{"compound": "hydroxylated (101) face of α-cristobalite SiO2 with 4.9 OH nm⁻² present as single silanols", "system": "band of the Si-O stretch of O bonded to Si and Ta (mixed with the Ta-O stretch of O bonded to Si and Ta; one mode per cell) at the reacting site after the step Ta-O-H* + HfCl4 → Ta-O-HfCl3* + HCl (earlier: TaCl5 binds at O-H and loses Cl as HCl, then H2O replaces the grafted group's Cl with OH, releasing HCl (four times)), 1.6 nm² cell", "method": "DFT-PBEsol", "remark": "not checked against measurements; the product may have lower forms", "IR band intensity per simulation cell (electric field along the surface normal) [km/mol]": 200}